DFT results

non-crystalline In-Zn oxide of metal composition In:Zn = 5:1, O atom (bonded to 2 In and 2 Zn; 3.74 Å from the defect) at interstitial H (charge +1; as a hydroxyl; nearest metals Zn at 2.4 Å, In at 2.6 Å, In at 2.7 Å, In at 2.8 Å and Zn at 2.8 Å) by r2SCAN meta-GGA (remark: not checked against measurements; a learned potential made the glass; without the cell's charged background, about 0.2 eV higher per unit of positive charge; with the core hole its sign may differ) → initial-state O 1s binding energy relative to the average for oxygen in the defect-free film -0.14 eV, initial-state O 1s core-level shift (CLS) from the same atom's binding energy in the pristine structure 0.13 eV
non-crystalline Ga-Zn oxide of metal composition Ga:Zn = 1:2, O atom (neighbours Ga at 1.92 Å (which has 4 O), Ga at 1.93 Å (4 O), Zn at 1.94 Å (3 O); 2.93 Å from the defect) at an O vacancy holding one H (charge +1; as H on metal; the missing O was bonded to 1 Ga and 3 Zn; nearest metals Ga at 1.9 Å, Zn at 2.0 Å, Zn at 2.5 Å, Zn at 2.6 Å and Zn at 3.5 Å) by r2SCAN meta-GGA (remark: not checked against measurements; a learned potential made the glass; without the cell's charged background, about 0.2 eV higher per unit of positive charge; with the core hole its sign may differ) → initial-state O 1s binding energy relative to the average for oxygen in the defect-free film 0.42 eV, initial-state O 1s core-level shift (CLS) from the same atom's binding energy in the pristine structure 0.24 eV